Calculated properties

Q: What does HSE06 give for tetragonal PdPtSe2 [P42/m]?
A: The computed direct band gap is 0.86 eV.

Q: What does r2SCAN give for the (010) surface of HfNb8WC8H2 [Cm]?
A: The surface energy is 1.67 J/m^2.